Calculated properties

orthorhombic ReSSe3W (Pmn2_1); r²SCAN+rVV10; calculated density: 8.906 g cm⁻³; mean nearest-neighbour distance: 2.442 Å; length of lattice vector a: 3.225 Å; lattice constant b: 5.705 Å; unit cell dimension c: 12.95 Å; average of the 6 shortest interatomic distances from the Re site: 2.492 Å
Mg2Cu3P (R-3m); r²SCAN-L; V/N: 14.1 Å³/atom
trigonal Ga2Ni2Si (P-3m1); PET-OMat-S (machine-learned potential); bulk modulus K: 133 GPa
Sr2ZnAl (R3m); HSE06 (remark: doubtful: it includes the strain energy of another functional's geometry); E_f: -0.18 eV/atom
SrPdF6 (Fm-3m); DD-RSH-CAM; computed Eg (direct): 9.225 eV
tetragonal BaGe2Mg4Si (P4/mmm); PET-MAD-S 1.6 (machine-learned potential) (remark: without LO-TO splitting); highest optical phonon frequency at Γ: 302 cm-1
tetragonal CGe2Pb4Si (I-42m); GGA-PBEsol; V/N: 27.4 Å³/atom
PdCu4In (F-43m); SevenNet-0 (machine-learned potential); longitudinal sound velocity vl (polycrystalline): 4.205 km/s; speed of sound (shear waves, polycrystal): 1.679 km/s; Debye temperature from elastic wave velocities: 235.3 K